Simulation summary

[DFT-PBEsol] PuCu2Si2 in I4/mmm, (100) surface, 7.9 Å film (remark: not the ground state): net magnetic moment = 1.08 μB/atom
[hybrid DFT (HSE06)] Pt2Co (0 0 1) in I4_1/amd, #141, 22.9 Å thick film: net magnetic moment = 0.93 μB/atom
[DFT (r2SCAN)] VMgO3 (0 1 0) in Cmcm, #63, 5.1 Å thick film: net magnetic moment = 0.20 μB/atom
[hybrid DFT (HSE06)] FeCuAl in P4/nmm, (100) surface, 7.3 Å film: net magnetic moment = 0.92 μB/atom
[hybrid DFT (HSE06)] Pd2Ni in I4/mmm, (001) surface, 10.9 Å film (remark: doubtful: the cells may be in different spin or electronic states, so their differences needn't come from the stated change): net magnetic moment = 0.61 μB/atom
[DFT (r2SCAN)] BaMnCoP2 in I-4m2, (100) surface, 7.6 Å film (remark: doubtful): net magnetic moment = 0.54 μB/atom
[DFT-PBEsol] V3Nb3GeSi2 in P-62m, #189: net magnetic moment = 0.29 μB/atom
[BEEF-vdW] CrGe2F6 in P-1, #2: net magnetic moment = 0.44 μB/atom
[TM] ZnCoRhTa in F-43m, #216: net magnetic moment = 0.25 μB/atom
[r²SCAN+rVV10] OsMn4Ge in Cmmm, #65: net magnetic moment = 2.30 μB/atom
[DFT-PBEsol] IrKF6 (11-20) in R-3m, #166, 3.8 Å thick film: net magnetic moment = 0.25 μB/atom
[HISS] CrTaC2 in P4/mmm, (110) surface, 4.3 Å film (remark: doubtful): net magnetic moment = 0.72 μB/atom
[rMS-RPBEl] GdO2 in C2/m, (010) surface, 7.8 Å film: net magnetic moment = 2.33 μB/atom
[HISS] RhCoZnSn in F-43m, (110) surface, 8.6 Å film: net magnetic moment = 0.40 μB/atom
[DFT-PBEsol] Ni3Mn3PtFe in Pm, #6 (remark: doubtful: the cells may differ in a second way, such as a distortion that only some of them made, so their differences needn't come from the stated change): net magnetic moment = 1.59 μB/atom
[HISS] Ni2PtCo (1 0 0) in I-4m2, #119, 9.0 Å thick film (remark: doubtful: the cells may be in different spin or electronic states, so their differences needn't come from the stated change): net magnetic moment = 1.09 μB/atom
[hybrid DFT (HSE06)] CoRu4Mo (11-20) in P-6m2, #187, 4.0 Å thick film: net magnetic moment = 0.77 μB/atom
[DFT-PBEsol] Ni3Fe2Mn in Amm2, #38: net magnetic moment = 1.51 μB/atom
[hybrid DFT (HSE06)] InVF3 (0 1 0) in C2/m, #12, 8.0 Å thick film: net magnetic moment = 0.50 μB/atom
[r²SCAN+rVV10] PdMnTe2 in R3m, #160, two-dimensional crystal, 2 layers thick: net magnetic moment = 0.96 μB/atom
[HSE12] VCsI3 (10-10) in P6_3/mmc, #194, 20.7 Å thick film (remark: not the ground state): net magnetic moment = 0.60 μB/atom
[hybrid DFT (HSE06)] Mg2CeSi2 in P4/mmm: net magnetic moment = 0.21 μB/atom
[r²SCAN+rVV10] PbFeO3 in R-3, #148, two-dimensional crystal, 1L: net magnetic moment = 0.80 μB/atom
[r²SCAN+rVV10] Cr2ReO6 (1 0 0) in P4_2/mnm, #136, 4.5 Å thick film: net magnetic moment = 0.78 μB/atom